Task: estimate the HSE06 on r²SCAN geometries result for an O atom (bonded to 1 Ga and 3 Zn; 3.79 Å from the defect) at interstitial H (charge +1; as a hydroxyl; nearest metals In at 2.6 Å, In at 2.6 Å, Zn at 2.8 Å, In at 2.8 Å and Zn at 3.0 Å) in reduced-density amorphous InGaZnO4 (ρ = 4.75 g cm⁻³) (remark: such values missed their lab check; a learned potential made the glass).
Answer: ¹⁷O quadrupole coupling constant (C_Q) 1.42 MHz